Simulation summary

1. monoclinic AlAs$_{3}$O$_{9}$ (Cc): r2SCAN powder SHG coefficient 1.12 pm/V, maximum SHG coefficient d for parallel pump and harmonic polarizations 1.56 pm/V, nonlinear optical Miller delta δ$_{M}$ 0.145 pm/V
2. orthorhombic Sc$_{3}$SbO$_{7}$ (C222$_{1}$): r2SCAN powder SHG coefficient 0.04 pm/V, maximum SHG coefficient d for parallel pump and harmonic polarizations 0.05 pm/V, nonlinear optical Miller delta δ$_{M}$ 0.001 pm/V
3. orthorhombic ZrSnSe$_{4}$ (Imm2): r2SCAN powder SHG coefficient 60.6 pm/V, maximum SHG coefficient d for parallel pump and harmonic polarizations 102 pm/V, nonlinear optical Miller delta δ$_{M}$ 0.091 pm/V
4. tetragonal PbTiO$_{4}$ (I4$_{1}$md): r2SCAN powder SHG coefficient 1.87 pm/V, maximum SHG coefficient d for parallel pump and harmonic polarizations 4.23 pm/V, nonlinear optical Miller delta δ$_{M}$ 0.010 pm/V
5. monoclinic Cd$_{3}$Se$_{2}$S (Cc): r2SCAN powder SHG coefficient 21.9 pm/V, maximum SHG coefficient d for parallel pump and harmonic polarizations 30.0 pm/V, nonlinear optical Miller delta δ$_{M}$ 0.158 pm/V
6. trigonal InGa$_{3}$N$_{4}$ (P3m1): r2SCAN powder SHG coefficient 8.88 pm/V, maximum SHG coefficient d for parallel pump and harmonic polarizations 13.4 pm/V, nonlinear optical Miller delta δ$_{M}$ 0.066 pm/V
7. MgSc2HfO6 (R3): r2SCAN powder SHG coefficient 2.07 pm/V, maximum SHG coefficient d for parallel pump and harmonic polarizations 2.95 pm/V, nonlinear optical Miller delta δ$_{M}$ 0.072 pm/V
8. rhombohedral Bi$_{3}$InS$_{6}$ (R3m): r2SCAN powder SHG coefficient 11.8 pm/V, maximum SHG coefficient d for parallel pump and harmonic polarizations 17.1 pm/V, nonlinear optical Miller delta δ$_{M}$ 0.014 pm/V
9. SnB4S7 (Pmn21): r2SCAN powder SHG coefficient 9.48 pm/V, maximum SHG coefficient d for parallel pump and harmonic polarizations 13.3 pm/V, nonlinear optical Miller delta δ$_{M}$ 0.042 pm/V
10. cubic LiAlSi (F$\bar{4}$3m): r2SCAN powder SHG coefficient 53.9 pm/V, maximum SHG coefficient d for parallel pump and harmonic polarizations 73.7 pm/V, refractive index 3.639, nonlinear optical Miller delta δ$_{M}$ 0.029 pm/V
11. monoclinic GaSi$_{3}$C$_{3}$N (Pm): r2SCAN powder SHG coefficient 4.91 pm/V, maximum SHG coefficient d for parallel pump and harmonic polarizations 5.75 pm/V, nonlinear optical Miller delta δ$_{M}$ 0.034 pm/V
12. hexagonal Sr$_{3}$Ta$_{6}$Si$_{4}$O$_{26}$ (P$\bar{6}$2m): r2SCAN powder SHG coefficient 0.41 pm/V, maximum SHG coefficient d for parallel pump and harmonic polarizations 0.59 pm/V, nonlinear optical Miller delta δ$_{M}$ 0.019 pm/V
13. MgAgAs-type LuNiSb: r2SCAN powder SHG coefficient 183 pm/V, maximum SHG coefficient d for parallel pump and harmonic polarizations 250 pm/V, refractive index 4.094, nonlinear optical Miller delta δ$_{M}$ 0.047 pm/V
14. Ca4Ta6O19 (I23): r2SCAN powder SHG coefficient 1.73 pm/V, maximum SHG coefficient d for parallel pump and harmonic polarizations 2.36 pm/V, refractive index 2.023, nonlinear optical Miller delta δ$_{M}$ 0.058 pm/V
15. NbSbO4 (Pna21): r2SCAN powder SHG coefficient 3.96 pm/V, maximum SHG coefficient d for parallel pump and harmonic polarizations 6.75 pm/V, nonlinear optical Miller delta δ$_{M}$ 0.040 pm/V
16. Cd2ZnS3 (Imm2): r2SCAN powder SHG coefficient 11.8 pm/V, maximum SHG coefficient d for parallel pump and harmonic polarizations 17.2 pm/V, nonlinear optical Miller delta δ$_{M}$ 0.129 pm/V